First-principles data

- Re [P63/mmc], Ti on Re's site at the I2 stacking fault on (0001): r²SCAN (remark: not checked against measurements) E$_{seg}$ at the site nearest the fault plane, negative for binding -0.522 eV
- one Ru-for-Al substitution 2.9 Å deep in NiAl(100) with Al termination: r2SCAN+rVV10 on rescaled rev-vdW-DF2 geometries (remark: the same calculation in rev-vdW-DF2 missed its lab check on pure metals) solute segregation energy (zero at the corresponding site 5.7 Å deep, negative where this site is more stable) -0.68 eV
- tantalum [#229], Zn_Ta at the (112) CTB, translated along the interface relative to the ideal geometry: PBEsol on r2SCAN geometries (remark: not checked against measurements; the reference site may not be converged) E$_{seg}$ at the site nearest the fault plane, negative for binding -0.099 eV